Computed values

DFT-r2SCAN run on LaRu3Si2 (10-10) surface (P6/mmm), half a plane of LaRu termination above Si finished: outward relaxation of surface La atoms relative to the slab center = -0.47 Å, outward relaxation of surface Ru atoms relative to the slab center = -0.08 Å
r2SCAN+U on a learned potential's paths run on paramontroseite VO2, O vacancy hopping, ion charge: -2, path: the easiest finished: migration barrier = 0.50 eV
r2SCAN with HSE06 band edges run on orthorhombic Y2TiO5 (Pnma), interstitial H (H_i), at the defect's most favorable μ limit finished: formation energy at the VBM for charge state +1 = -2.00 eV, formation energy at the VBM for charge state -1 = 5.24 eV
r2SCAN+rVV10 with HSE06 band edges run on Ba2CaBi2 (Cmc21), La on Ca's site, in the growth that favours it most finished: midgap formation energy = 0.72 eV
r2SCAN on a learned potential's paths run on HfZrO4 (P-4m2), O vacancy hopping, ion charge: -2, path: the easiest finished: migration barrier = 0.40 eV
DFT-r2SCAN run on enargite-type Cu3PSe4 (100) surface, half a plane of Cu2Se2 termination above CuPSe2 finished: azimuthally averaged tensile surface stress = 0.6 N/m
DFT-HSE06 run on Ba2In2O5 (Ima2), In-on-Ba antisite (In_Ba) finished: transition level ε(0/+1) measured from the VBM = 2.17 eV, donor ionization energy (0/+1) = 0.02 eV
r2SCAN+rVV10 run on InGa2PaBr8 (P2/m) finished: distance between the nearest protactinium and bromine atoms = 2.69 Å, distance between the nearest gallium and bromine atoms = 2.75 Å, distance between the nearest indium and bromine atoms = 3.13 Å